Simulation summary

gas-phase reaction InH2(OEt) → InH2(OH) + C2H4 by transition-state theory on r2SCAN-D4//PBE0-D3(BJ) (remark: not checked against measurements) => log10 of the high-pressure-limit rate constant in s⁻¹ at 200 °C -13.0, log10 of the high-pressure-limit rate constant in s⁻¹ at 300 °C -8.4, log10 of the high-pressure-limit rate constant in s⁻¹ at 400 °C -5.1
N(CH₃)₃* → CH₃N(CH₂)CH₃* + H* on the Al-terminated θ-CuAl₂(001) surface by r2SCAN+rVV10//rev-vdW-DF2 (remark: not checked against measurements) => energy change of the surface reaction, each species adsorbed on its own 0.30 eV
amorphous HfO2, reaction Hf-O + H2O → Hf-OH + H-O of one molecule with one Hf-O bond, at one 1.92 Å bond picked for a low transition state and for a low product, with the attacked Hf bonded to 7 O, and the leaving O to 2 Hf at an angle of 113° to the bond, with the molecule beside it, before it reacts by r2SCAN+rVV10 (remark: a learned potential made the glass; other bonds change too) => net charge on the attacked Hf by Bader partitioning 2.62 e, net atomic charge of the leaving O from Bader analysis -1.24 e, net Bader charge on the reacting molecule's O -1.33 e, Bader charge on the transferred H atom 0.66 e
wurtzite GaN [P63mc], As on N's site next to a vacancy of Ga, charge -2, spin 1/2, about Cs symmetry, nucleus: Ga with 4 N at 1.87 to 1.97 Å, 3.38 Å from the atom with the most spin, mean of 2 alike by DD-PBE0 on HSE06 geometries (remark: the isotropic part lacks core polarization) => gallium-69 contact hyperfine constant -19.2 MHz, Ga-69 dipolar hyperfine constant A_dip (A∥ = A_iso + 2A_dip) -0.24 MHz
TiN(111) with a mixed O/OH termination (O:OH = 2:1) filling all sites of the next N layer, N atom (in C6H19N2Si, which has no bond to the surface; bonded to H, 2 C and Si; donating an H bond to O) of reacted SiMe2(NMe2)2 (turned into C6H19N2Si (with H from the slab, with no bond to the surface)), surface coverage 1.08 nm⁻² by RPBE ΔSCF on r2SCAN+rVV10 geometries (remark: its lab check passed, but had no case like this; an idealized termination; other products may be lower; the hole is probably overscreened in this small cell; a charge-transfer final state, so the main line may lie higher) => BE(N 1s) relative to the Fermi edge with single-line experimental calibration 401.93 eV, XPS chemical shift of N 1s from the substrate component 4.71 eV
oxygen vacancy (V_O) in the vicinity of the β-Ga₂O₃(2̄01)/amorphous Al₂O₃ interface, at a depth of 4.4 Å in amorphous Al₂O₃ from interface 2, 3-fold coordinated by Al by HISS (remark: one site in one model; one charge is only metastable; the same calculation in HSE06 missed its lab check) => ε(+1/0) above the β-Ga₂O₃ valence band maximum 5.45 eV
amorphous-phase InGaZnO₄, O atom (bonded to 1 In, 1 Ga and 2 Zn at 1.86 to 2.24 Å), defect-free, melt-quenched sample 7 by DFT (r2SCAN) (remark: such values missed their lab check; a learned potential made the glass; the sign means little, as η is near 1) => ¹⁷O QCC (C_Q) -1.14 MHz, asymmetry η_Q of the quadrupole coupling tensor 0.95
gas-phase reaction Si(NMe2)3(StBu) → Si(NMe2)3 + StBu by ωB97M-V//PBE0-D3(BJ) (remark: not checked against measurements) => bond dissociation enthalpy, ΔH_298 387.4 kJ/mol, Gibbs free energy of reaction at 298 K and 1 bar 322 kJ/mol, Gibbs free energy of reaction at 500 K and 1 bar 277 kJ/mol, Gibbs free energy of reaction at 700 K and 1 bar 233 kJ/mol
cubic Al [Fm3̄m, No. 225], interstitial hydrogen atom (Hᵢ) by RPBE (remark: not checked against measurements) => ΔE_f relative to the most stable H site 0.00 eV
gaseous Ru(CO)3(py)⁺, doublet, cation of: tricarbonyl(pyridine)ruthenium by ωB97X-D3(BJ) => maximum net Hirshfeld spin population (α − β) on one metal-bound CO 0.01, Hirshfeld spin population on the pyridine ligand 0.02
gaseous [GaH2(OH)]2 by PBE0-D3(BJ) => R(Ga-H), central atom-ligand 1.547 Å, R(Ga-O), central atom-ligand 1.959 Å, q_IAO of the central Ga 0.72 e, net Bader charge on the Ga center 1.46 e, distance between the two central atoms 2.949 Å
β-Ga2O3 [C2/m], interstitial N, net spin 1 μB at charge 0 and 0 μB at charge -1, in a metastable form at charge 0 by HISS (remark: the carrier changes its orbital on the way; the host also self-traps holes; such barriers missed their lab check, and real ones can be far lower) => Marcus barrier for hole capture in charge state -1 0.30 eV
zincblende InP [F4̄3m, No. 216], substitutional sulfur impurity at the phosphorus site (S_P), q = +1, defect density 1×10²⁰ cm⁻³, without phonon-carrier scattering by PBEsol (partly with r2SCAN force constants) + T-matrix and Boltzmann transport (remark: the same calculation in r2SCAN missed its lab check on dopants that give free carriers) => lattice thermal conductivity κ_L at room temperature in the mass-only approximation for defect scattering 51.1 W/m·K
hcp Ru Σ7 (213̄0)[0001] symmetrical tilt grain boundary with Sn impurity, one solute per 0.61 nm² of boundary area by RPBE (remark: only its sign in r2SCAN was checked against measurements; the host has moments that may be an artifact) => Rice-Wang strengthening energy per solute atom (positive = strengthening, negative = embrittling), solute left at its as-cleaved site -0.69 eV
gas-phase dissociative ionization e⁻ + SnCl(NMe2)2 → SnCl(NMe2) + NMe2⁺ + 2 e⁻ by B2GP-PLYP-D3(BJ)//ωB97X-D3(BJ) (remark: not checked against measurements; a ground state's spin is unsure; the ion is taken intact, though it has a lower isomer) => thermochemical threshold at 0 K 9.47 eV
diamond cubic Si [Fd-3m], Mo on Si's site, charge -1, spin 1/2, about D2d symmetry, nucleus: Si with 4 Si at 2.35 to 2.36 Å, 7.71 Å from the atom with the most spin, mean of 4 alike by r2SCAN on HSE06 geometries => spin density integrated over the atom's Voronoi cell 0.001 electrons
gaseous NbO(NH2)⁻, quartet, anion of: amidooxoniobium by B2GP-PLYP-D3(BJ)//ωB97X-D3(BJ) (remark: the doublet is spin-contaminated, so the true gap may differ much; a ground state's spin is unsure) => ΔE_elec (doublet − quartet) 0.07 eV
reaction Ti(N(CH3)2)4* + H* → Ti(N(CH3)2)3* + HN(CH3)2* on Al-terminated Al3Ti(110) by harmonic transition-state theory on RPBE//rev-vdW-DF2 (remark: only an estimate, as no saddle converged) => lg(k_f/s⁻¹) at 200 °C, site-normalised, unit coverages 6.9, lg(k_f/s⁻¹) at 300 °C, site-normalised, unit coverages 8.2, lg(k_f/s⁻¹) at 400 °C, site-normalised, unit coverages 9.0, log10 k_b (s⁻¹ per site, unit coverages) at 300 °C -5.8
bare W(110), C atom (bonded to H and 2 C, and to W of the surface; C-C 1.43 to 1.46 Å, C-surface W 2.52 Å; one of 3 alike) of intact adsorbed benzene, coverage 0.88 per nm² by PBEsol ΔSCF on r2SCAN+rVV10 geometries (remark: not checked against measurements) => core-level C 1s binding-energy shift (relative to C bonded to H and 2 C in gaseous C6H6, after adding the adsorbate-free surface's work function) -0.87 eV
isolated system of one neutral cadmium atom and one neutral gold atom, unrestricted formalism, lowest electronic state obtained by scalar-relativistic r2SCAN => net number of unpaired spins at a separation of 1 Å 3, net number of unpaired spins at a separation of 1.1 Å 3, net number of unpaired spins at a separation of 1.2 Å 1, net number of unpaired spins at a separation of 1.3 Å 1, net number of unpaired spins at a separation of 1.4 Å 1, net number of unpaired spins at a separation of 1.5 Å 1
densified a-SiO₂, one Ne atom, passing through a ring of 8 Si and 8 O at one periodic cell's bottleneck, centred 1.85 Å from the nearest atom of the undisturbed structure, closest contact 2.28 Å between Ne of the gas and O of the glass by r2SCAN on r2SCAN+rVV10 geometries (remark: not checked against measurements; the glass is a bond-switching model) => permeation barrier (highest point on the lowest-barrier path through the glass, relative to the free gas) 0.95 eV, activation energy for diffusion, from the most stable site to the top of the easiest path through the glass 1.01 eV
4H-CSi, interstitial iridium atom (Irᵢ), spin state with total moment 0 μB for defect charge +1 and 1 μB for defect charge 0 by HSE06 + one-dimensional multiphonon theory (remark: other routes probably dominate; depends on where the coupling is taken; such values missed their lab check badly, and real capture can be far faster) => direct multiphonon electron capture cross-section at room temperature, charge state +1 1.3e-18 cm², direct multiphonon electron capture cross-section at 150 K, charge state +1 1.6e-18 cm², direct multiphonon electron capture cross-section at 450 K, charge state +1 1.6e-18 cm², electron capture coefficient C_n at room temperature by direct multiphonon capture, initial charge state +1 2.6e-11 cm³/s, E_a of the electron capture cross section around 300 K, defect initially in charge state +1 0.00 eV
hydroxylated rutile SnO2(110), with 4.7 terminal OH and 4.7 bridging OH per nm², after replacing 7.0 OH per nm² by F, reaction OH(surface) + 1/2 F2(g) → F(surface) + 1/2 O2(g) + 1/2 H2(g), simulation cell with a 1.29 nm² cross-section parallel to the surface by RPBE//r2SCAN+rVV10 (remark: not checked against measurements; sensitive to the slab's thickness) => integral reaction energy at this coverage, averaged from zero coverage -0.52 eV
the gas-phase dissociation Ta(NEt)I3⁺ → TaI3 + NEt⁺ (rearranged) by ωB97M-V//ωB97X-D3(BJ) (remark: not checked against measurements; a ground state's spin is unsure) => dissociation energy at 0 K 4.12 eV